Computed values

| compound | system | functional | remark | standard reduction potential vs. SHE [V] |
|---|---|---|---|---|
| the aqueous half-reaction [Cu(C6H12NO4)(H2O)2]⁺ + e⁻ ⇌ [Cu(C6H12NO4)(H2O)] + H2O | ligand, in any protonation state: bicinate | ωB97M-V/SMD//B3LYP-D4 with 12 explicit outer waters | the method's mean absolute error on like measurements is 0.19 V | -0.28 |
| one-electron reduction of [Cu(C4H5NO4)(H2O)2] in water, yielding [Cu(C4H5NO4)(H2O)]⁻ plus free H2O | ligand, in any protonation state: L-aspartate | r²SCAN-D4/SMD//B3LYP-D4 with 12 explicit outer waters | the method's mean absolute error on like measurements is 0.30 V | -0.23 |
| aqueous [GeF2(OH)4]²⁻ + 2 H⁺ + 2 e⁻ → [GeOF2]²⁻ + 3 H2O | - | ωB97M-V/C-PCM//B3LYP-D4 with no outer waters | the same calculation in ωB97M-V/SMD missed its lab check | -0.48 |
| one-electron reduction of aqueous [Cr(NH3)(H2O)5]³⁺ to [Cr(NH3)(H2O)5]²⁺ | - | ωB97M-V/C-PCM//B3LYP-D4 with no outer waters and a literature proton hydration energy | the same calculation in ωB97M-V/SMD missed its lab check | 0.97 |